DFT results

formula & symmetry & case & method & remark & result \\
\hline
IrTe₂ & - & thin (100)-oriented layer, roughly 10 Å in thickness, outermost Te sites occupied by Se & r²SCAN & - & density of electronic states g(E) within roughly 0.2 eV on either side of the Fermi level 0.651 states/eV per atom \\
beta-FeB & Pnma & (001) surface, 6.0 Å film & PBE & - & density of electronic states g(E) within roughly 0.2 eV on either side of the Fermi level 0.626 states/eV per atom; electron spin polarization in an energy window around E_F -43.26 %; largest atomic spin magnetic moment 2.006 μB \\
AuCu3-type LaPb₃(111) & - & film thickness 8.6 Å & revPBE & doubtful & density of electronic states g(E) within roughly 0.2 eV on either side of the Fermi level 0.517 states/eV per atom \\
fluorite-type AuGa₂(111) & - & film thickness 3.5 Å & PBEsol & - & density of electronic states g(E) within roughly 0.2 eV on either side of the Fermi level 0.374 states/eV per atom \\
TaSiAs(100) & P4/nmm & film thickness 7.0 Å & LDA & - & density of electronic states g(E) within roughly 0.2 eV on either side of the Fermi level 0.628 states/eV per atom \\
epsilon-Cu₃Sn & Pmmn & - & PBEsol+D3(BJ) & - & density of electronic states g(E) within roughly 0.2 eV on either side of the Fermi level 0.265 states/eV per atom \\
Ni₃Fe(100) & I4/mmm & film thickness 3.5 Å & PBEsol & - & density of electronic states g(E) within roughly 0.2 eV on either side of the Fermi level 1.196 states/eV per atom; electron spin polarization in an energy window around E_F -67.81 %; largest atomic spin magnetic moment 2.958 μB \\
K(110) & Im-3m & film thickness 18.7 Å & PBEsol & - & density of electronic states g(E) within roughly 0.2 eV on either side of the Fermi level 0.879 states/eV per atom \\
TiTaNbMo₃ & Cmm2 & - & LDA & - & density of electronic states g(E) within roughly 0.2 eV on either side of the Fermi level 0.894 states/eV per atom \\
Li₅In₄(11-20) & P-3m1 & film thickness 4.7 Å & PBEsol & - & density of electronic states g(E) within roughly 0.2 eV on either side of the Fermi level 0.298 states/eV per atom \\
Cu & - & thin (110)-oriented layer, roughly 9 Å in thickness, outermost Cu sites occupied by Ni & PBEsol & doubtful & density of electronic states g(E) within roughly 0.2 eV on either side of the Fermi level 0.924 states/eV per atom \\
PdNiGeSi(001) & P2₁ & film thickness 5.6 Å & r²SCAN & - & density of electronic states g(E) within roughly 0.2 eV on either side of the Fermi level 0.396 states/eV per atom \\